Calculated properties

intermetallic La₂URu₃ [P6₃/mmc] by GGA-PBEsol → density ρ 11.29 g/cm³, density of states at the Fermi level 0.44 per eV per atom